According to r2SCAN, orthorhombic Li3RhH4 (Cmcm) has a volumetric mass density of 2.90 g/cc, an energy above the lowest-energy combination of other phases of -18 meV atom⁻¹ and an atomization energy per atom of 2.91 eV/atom. According to r2SCAN+U, monoclinic ZnV2O6 (zinc metavanadate) (C2) has a magnetization M of 0.00 Bohr magnetons per atom. According to r2SCAN, Eu3In2C2 (I4/mmm) has an average volume per atom of 25.3 Å³ per atom. At the r2SCAN+rVV10 level, triclinic La2CuIrO6 (P-1) shows a magnetization M of 0.20 Bohr magnetons per atom. According to the calculation of magnetocrystalline anisotropy (cubic symmetry alone, to second order), B2 HfCo (Pm-3m) has a MAE per unit volume K in r2SCAN with self-consistent spin-orbit coupling of 0.00 MJ/m³, a magnetocrystalline anisotropy energy per magnetic site in r2SCAN with self-consistent spin-orbit coupling of 0.000 meV, a self-consistent r2SCAN anisotropy field of 0.0 T, a (BH)max upper limit (r2SCAN, self-consistent) of 0 kJ/m³ and a hardness parameter κ from self-consistent r2SCAN calculations of 0.00. At the r2SCAN+rVV10 level, hexagonal Ta3SI7 (P63mc) shows an average volume per atom of 30.5 Å³ per atom. At the r2SCAN level, hexagonal NaAu5In6 (P6/mmm) shows a magnetization M of 0.00 Bohr magnetons per atom. According to r2SCAN, RbCa2Ta3O10 (P4/mmm) has a heat of formation of -3.14 eV/atom. According to HSE06, orthorhombic NaAlS2 (Pna21) has a calculated E_g of 4.71 eV. According to PBE, monoclinic Cs3PdSn3Bi (P21/m) has an average volume per atom of 44.5 Å³ per atom. According to PBE, cubic Cs2PbBr6 (Fm-3m) has an average volume per atom of 40.5 Å³ per atom. According to r2SCAN+U+rVV10, Cs2Cr2Cl5F (Cc) has an energetic preference for ferromagnetism over the lowest-lying alternative ordering of -12 meV per magnetic atom.